r2SCAN, from the optical spectrum gives CuTe (Cmcm, orthorhombic) a plasma energy of the free electrons of 3.17 eV.

r2SCAN+rVV10, from the optical spectrum predicts that Y2AsPo5 (Amm2) has a plasma energy of the free electrons of 5.07 eV.

r2SCAN+rVV10, from the optical spectrum predicts that AlZnLi₂ (F-43m, cubic) has a plasma energy of the free electrons of 7.25 eV.

r2SCAN, from the optical spectrum predicts that Pd₂Ca₂Ge (Fdd2, orthorhombic) has a plasma energy of the free electrons of 1.90 eV.

r2SCAN+rVV10, from the optical spectrum predicts that Sr₄C₁₃P₂ (P-3, trigonal) has a plasma energy of the free electrons of 3.34 eV.

r2SCAN, from the optical spectrum predicts that ZrInS₂ (R-3m, rhombohedral) has a plasma energy of the free electrons of 4.18 eV.

r2SCAN, from the optical spectrum predicts that InZnLi (P6₃/mmc, hexagonal) has a plasma energy of the free electrons of 6.74 eV.

PBEsol, from the optical spectrum gives Au2Ga2Sb (I4/mmm) (wavelength: 633, thickness: 10) a plasma energy of the free electrons of 7.31 eV.

r2SCAN, from the optical spectrum gives ThCo2B2 (I4/mmm) (wavelength: 633, thickness: 10) a plasma energy of the free electrons of 4.32 eV.

PBEsol, from the optical spectrum gives AlMoB MAB phase (wavelength: 250, thickness: 10) a plasma energy of the free electrons of 3.17 eV.

r2SCAN+rVV10, from the optical spectrum gives MoIn₂S₂ (P-6m2, hexagonal) (wavelength: 633, thickness: 10) a plasma energy of the free electrons of 5.21 eV.

PBE, from the optical spectrum gives AlAuMg (F-43m, cubic) (wavelength: 633, thickness: 10) a plasma energy of the free electrons of 7.53 eV.

PBEsol, from the optical spectrum predicts that Sn₂Pd₂Ca (P-4m2, tetragonal) (wavelength: 633, thickness: 10) has a plasma energy of the free electrons of 4.72 eV.

r2SCAN, from the optical spectrum gives Rh₄As (Cmmm, orthorhombic) a plasma energy of the free electrons of 4.26 eV.

r2SCAN, from the optical spectrum gives SnY₂Se (R-3m, rhombohedral) a plasma energy of the free electrons of 2.58 eV.

r2SCAN, from the optical spectrum gives TaZrN₂ (P6₃/mmc, hexagonal) a plasma energy of the free electrons of 4.98 eV.

r2SCAN, from the optical spectrum predicts that Pd₂MgLi₃Ge₂ (I-42d, tetragonal) has a plasma energy of the free electrons of 6.48 eV.

r2SCAN, from the optical spectrum gives Bi₃SrTe₄ (Pm-3m, cubic) a plasma energy of the free electrons of 7.84 eV.

r2SCAN, from the optical spectrum gives AlLi₈N (P3m1, trigonal) a plasma energy of the free electrons of 5.30 eV.

PBEsol, from the optical spectrum gives CaCuZn (Pnma) (wavelength: 555, thickness: 10) a plasma energy of the free electrons of 4.97 eV.

PBE, from the optical spectrum predicts that Y₂LuC₆ (I4/mmm, tetragonal) (wavelength: 633, thickness: 10) has a plasma energy of the free electrons of 6.86 eV.

PBEsol, from the optical spectrum gives Nb₂KO₅ (I4₁/amd, tetragonal) (wavelength: 633, thickness: 10) a plasma energy of the free electrons of 3.18 eV.

r2SCAN+rVV10, from the optical spectrum gives SnCd₂Lu (P4/mmm, tetragonal) a plasma energy of the free electrons of 5.79 eV.

r2SCAN, from the optical spectrum gives NbSnSe₂ (P-6m2, hexagonal) a plasma energy of the free electrons of 3.92 eV.

r2SCAN, from the optical spectrum gives CaHgC4 (P6/mmm) a plasma energy of the free electrons of 3.71 eV.

r2SCAN, from the optical spectrum gives NiYSi₃ (Cmmm, orthorhombic) a plasma energy of the free electrons of 4.19 eV.

r2SCAN, from the optical spectrum predicts that PdCa₃Sr (Aem2, orthorhombic) has a plasma energy of the free electrons of 2.07 eV.

r2SCAN+rVV10, from the optical spectrum predicts that Ni₂Li₂NaN₂ (Cmmm, orthorhombic) has a plasma energy of the free electrons of 5.15 eV.

r2SCAN, from the optical spectrum predicts that Tl₃Sr (Pm-3m, cubic) has a plasma energy of the free electrons of 7.14 eV.

r2SCAN, from the optical spectrum predicts that Ca3GaN (Pm-3m) has a plasma energy of the free electrons of 3.65 eV.

r2SCAN, from the optical spectrum predicts that Zn₂Y₂Li (P4/mbm, tetragonal) has a plasma energy of the free electrons of 3.33 eV.

r2SCAN, from the optical spectrum gives In₄Rb (I4/mmm, tetragonal) a plasma energy of the free electrons of 4.60 eV.